Calculations on tetragonal Ir₄RhAl₅ (#123) with PET-OMat-S (machine-learned potential) yield a bulk modulus of 220 GPa.

Calculations on a Ni-for-Fe substitution (next to 8 Fe) in D03 Fe₃Ga (#225) (1 in every 24 substituted) with DFT (r2SCAN) yield a density of states within about 0.4 eV of the Fermi level of 0.791 states/eV per atom, a spin polarisation near the Fermi level of -57.66 %, a net spin moment of the cell of 59.31 μB and a largest spin moment on one atom of 2.743 μB.

Calculations on monoclinic PdPtCu₂O₄ (#10) with RPA@r2SCAN yield an energy of mixing from PtCuO2 and PdCuO2 in the R-3m structure of -7.815 meV/atom.

Calculations on a sheet of AgGaP2S6 (C2) (2 layers) with rVV10 yield an electron effective mass of 0.32 electron masses.